Simulation summary

Na₂HfCl₂Br₄ (space group #12) by HSE06 => calculated band gap Eg 4.43 eV
Ni₄In₅Sn₃ (space group #215) by PBEsol => calculated band gap Eg 0.00 eV
BaSrV₂O₇ (space group #5) by vdW-DF-C09 => hole effective mass (harmonic mean over directions) 2.801 m0
AlB₃P₂Sb₂ (space group #35) by PBEsol => V/N 16.7 Å3/atom